Calculations on monoclinic Sc₄TeSe₅ (C2) with DFT (PBEsol) yield a formation energy per atom of -1.57 eV atom⁻¹. With r2SCAN meta-GGA, we obtain for the C_{N} defect (next to 3 Ta and 3 V) in hexagonal TaNbV₂N₄ (P-6m2) (1-in-16 replacement) a ΔE_sub of 1.42 eV. With r2SCAN meta-GGA, we obtain for the V_{O} (q = 0) defect (site 2 of 2) in hexagonal cadmium monoxide (CdO) (P6₃mc) (32-atom simulation cell) an average outward breathing displacement of the defect's nearest neighbours of -0.198 angstrom and a largest displacement magnitude among host-lattice atoms of 0.329 angstrom. Calculations on the (10-11) surface of A-type Y2O3 (P-3m1) (16.6 Å film) with r²SCAN+D3(BJ) yield a γ_surf of 2.31 J/m2. When Y2O3 (cubic, Ia-3) is measured, the mean surface energy is 1.66 J/m² (surface enthalpy). With DFT (PBEsol), we obtain for the V_{In} (q = 0) defect (12-fold site) in tetragonal SmCoIn₅ (P4/mmm) (28-atom simulation cell) (remark: not the ground state) a near-Fermi-level density of states (DOS, window half-width ≈ 0.4 eV) of 1.588 states/eV per atom, a spin polarisation near the Fermi level of 65.80 %, a M_tot per cell of 22.96 Bohr magnetons and a highest spin magnetic moment among all atomic sites of 5.605 Bohr magnetons. Calculations on tetragonal LaTi₂Ga₄ (I4/mmm) with r2SCAN meta-GGA yield a near-Fermi-level density of states (DOS, window half-width ≈ 0.2 eV) of 0.769 states/eV per atom. With r2SCAN meta-GGA, we obtain for Y6As5Bi (C2/m) a volume of 25.8 Å³/atom. With WC, we obtain for Cd2SiGeP2As2 (P1) a computed band gap of 0.65 eV.